Calculated properties

Ba$_2$Ac$_2$Mn$_4$O$_{11}$ (space group No. 65) by r2SCAN+U => hole mass (along a) 0.28 m_e, hole mass (along c) 4.8 m_e
NiCoMnF$_6$ (space group No. 102) by r2SCAN+U => hole mass (in the ab plane) 3.6 m_e
Na2UNp2S6 (space group C2/m) by r2SCAN+rVV10 => hole mass (along b) 0.91 m_e, hole mass (along a) 0.94 m_e, hole mass (normal to the ab plane) 19 m_e
C$_{12}$H$_{15}$NO$_6$ (space group No. 4) by r2SCAN+rVV10 => hole mass (along b) 19 m_e, hole mass (at 9° from [101]) 41 m_e
Ca2UMoO6 (space group R3) by r2SCAN+U => hole mass (in the ab plane) 3.6 m_e, hole mass (along c) 3.9 m_e
CsK3Zn2Sn2 (space group Pm) by r2SCAN => hole mass (at 11° from c) 0.97 m_e, hole mass (along b) 2.2 m_e, hole mass (at 11° from the normal to the bc plane) 3.8 m_e
LaGdHf$_2$O$_7$ (space group No. 74) by r2SCAN => hole mass (along a) 1.4 m_e, hole mass (along b) 1.7 m_e, hole mass (along c) 1.8 m_e
CaMo$_2$O$_4$ (space group No. 62) by r2SCAN+U => hole mass (along a) 9.1 m_e, hole mass (along b) 20 m_e, hole mass (along c) 34 m_e
CaGeSe2 (space group Pmn21) by r2SCAN+rVV10 => hole mass (along c) 0.22 m_e, hole mass (along a) 0.38 m_e, hole mass (along b) 25 m_e
CuCoFeF6 (space group P42nm) by r2SCAN+U => hole mass (in the ab plane) 13 m_e, hole mass (along c) 7.7 m_e
CsNi(SeO4)2 (space group R-3) by r2SCAN+U => hole mass (in the ab plane) 11 m_e, hole mass (along c) 34 m_e
CaGeO3 (space group R-3) by r2SCAN => hole mass (in the ab plane) 3.0 m_e, hole mass (along c) 5.6 m_e
NH4PbCl3 (space group R3) by r2SCAN => hole mass (in the ab plane) 0.59 m_e, hole mass (along c) 0.36 m_e
FrEuW$_2$O$_8$ (space group No. 15) by r2SCAN+U => hole mass (at 3° from the normal to the ab plane) 1.6 m_e, hole mass (at 3° from a) 2.9 m_e, hole mass (along b) 3.5 m_e
PtS$_2$ (space group No. 61) by r2SCAN+rVV10 => hole mass (along c) 0.37 m_e, hole mass (along b) 1.2 m_e, hole mass (along a) 1.9 m_e
CaMg$_2$Ti$_2$O$_7$ (space group No. 44) by r2SCAN => hole mass (along c) 1.0 m_e, hole mass (along a) 1.4 m_e
NbVO$_4$ (space group No. 12) by r2SCAN+U => hole mass (at 9° from c) 7.4 m_e, hole mass (along b) 9.6 m_e, hole mass (at 9° from the normal to the bc plane) 22 m_e
SrSnGeO$_5$ (space group No. 15) by r2SCAN => hole mass (at 5° from [10−1]) 1.5 m_e, hole mass (along [101]) 5.3 m_e, hole mass (along b) 24 m_e
C14H12O3 (space group P-1) by r2SCAN+rVV10 => hole mass (at 13° from the normal to the ac plane) 4.7 m_e, hole mass (at 6° from a) 16 m_e
Ta$_3$TeI$_7$ (space group No. 186) by r2SCAN+rVV10 => hole mass (in the ab plane) 14 m_e, hole mass (along c) 5.3 m_e
KCuHfF$_7$ (space group No. 63) by r2SCAN => hole mass (along c) 22 m_e
SrBiCuS$_3$ (space group No. 62) by r2SCAN => hole mass (along b) 1.0 m_e, hole mass (along a) 2.2 m_e, hole mass (along c) 4.1 m_e
RbLaMgS$_3$ (space group No. 63) by r2SCAN+rVV10 => hole mass (along a) 1.3 m_e, hole mass (along c) 6.5 m_e, hole mass (along b) 6.8 m_e
HfGeS$_3$ (space group No. 62) by r2SCAN+rVV10 => hole mass (along b) 0.85 m_e, hole mass (along a) 0.88 m_e, hole mass (along c) 3.0 m_e
Ca$_4$BiNSe (space group No. 63) by r2SCAN+rVV10 => hole mass (along c) 0.29 m_e, hole mass (along b) 0.48 m_e, hole mass (along a) 0.70 m_e
C$_7$H$_{14}$NNaO$_9$P$_2$ (space group No. 2) by r2SCAN+rVV10 => hole mass (at 27° from the normal to the ac plane) 5.0 m_e, hole mass (at 12° from [1−11]) 20 m_e, hole mass (at 24° from a) 29 m_e
CsZnMnF$_6$ (space group No. 74) by r2SCAN+U => hole mass (along b) 4.1 m_e, hole mass (along c) 12 m_e, hole mass (along a) 20 m_e
Cs$_2$RbAg$_3$P$_2$ (space group No. 166) by r2SCAN+rVV10 => hole mass (in the ab plane) 1.9 m_e, hole mass (along c) 1.1 m_e
Ga$_2$SeS$_2$ (space group No. 9) by r2SCAN => hole mass (at 7° from c) 0.52 m_e, hole mass (at 7° from the normal to the bc plane) 3.0 m_e, hole mass (along b) 5.4 m_e
SrLa$_2$PtO$_6$ (space group No. 14) by r2SCAN => hole mass (at 15° from c) 2.9 m_e, hole mass (along b) 3.1 m_e, hole mass (at 15° from the normal to the bc plane) 3.8 m_e
Mg$_6$Pb$_2$Ge (space group No. 71) by r2SCAN => hole mass (along a) 0.11 m_e, hole mass (along b) 0.34 m_e, hole mass (along c) 2.0 m_e
LuNiO$_3$ (space group No. 14) by r2SCAN+U => hole mass (at 16° from the normal to the ab plane) 0.52 m_e, hole mass (along b) 1.2 m_e, hole mass (at 16° from a) 1.6 m_e